First-principles data

compound	space group	theory	wavelength at the reflectance minimum [nm]	reflectance at the dip [%]
CuFeSc2	No. 225	r2SCAN	440	36
Ba2AgZn3Ge4	P-4m2	r2SCAN	680	43
V2GaN	R-3m	r2SCAN	400	45
ordered CaIn0.8Ga0.2	No. 123	r2SCAN	500	48
Rh2Co	No. 164	r2SCAN	420	70
Cr2PdC	R3m	r2SCAN	530	49
Co3FeY2Si4	No. 115	r2SCAN	480	38